Calculated properties

An ordered monolayer of the phosphonic acid C6H7O3P (R-PO(OH)2 → RPO3H* + ½ H2, R = phenyl) on Ni(111) (clean surface) (coverage 4.81 molecules nm⁻², 2 per surface cell) was studied in optB88-vdW on rev-vdW-DF2 geometries (remark: not checked against measurements; uncertain by about 0.2 μB), where its coating-induced spin moment change of the ferromagnetic slab equals 0.1 μB per molecule.